DFT results

ωB97M-V//r2SCAN+rVV10 gives the reaction O-H* + SiMe3(NMe2) → O-SiMe3* + HNMe2 (first ligand exchange) on dried amorphous SiO2, with strained, exposed Si and 1.4 free OH per nm² (1.45 nm² cell) (remark: not checked against measurements; one patch of a glass that a learned potential made) a reaction energy ΔE, separated reactants → separated products of -1.06 eV, a reaction energy excluding product desorption (separated reactants to adsorbed products) of -1.58 eV and a desorption energy E_des (gaseous product) of 0.52 eV.